Simulation summary

* aqueous Al(OH)2(H2O)-NHAl(OH)2(H2O) + OH⁻ reaction (Al–N cleavage, AlN cluster model), 3 further explicit waters, etchant at 1 mol/L, hydrolysis: ωB97M-V/C-PCM//B3LYP-D4 (remark: this method missed its lab check; the change with temperature is unreliable; the metal has fewer neighbors than in many solids, so may react far more easily than its film; the metal may hold too few waters; ωB97M-V's barriers on metals are below measured ones; forms with a further bridge, which can be much lower, were left out) decadic logarithm of the Eyring–Polanyi rate per bond in s⁻¹ at 80 °C with etchant at 1 mol dm⁻³ 7.0